First-principles data

CuPt2Sc (space group #139) by HSE -> lowest ω_opt(Γ) (< 0 if imaginary) 111.7 1/cm
SnGeSiO6 (space group P312), -1.5% biaxial strain in the (0001) plane by r²SCAN -> lowest ω_opt(Γ) (< 0 if imaginary) 222.7 1/cm, mean high-frequency relative permittivity 3.770, n_∞ (orientational average) 1.942, Δn (n_e − n_o) -0.015
CdCuGa2La (space group #119) by AM05 -> mean atomic volume 20 A^3/atom
RuV5 (space group #65), +1.5% biaxial strain in the (100) plane by GGA-PBEsol (remark: without LO-TO splitting) -> highest optical phonon frequency at Γ 296 1/cm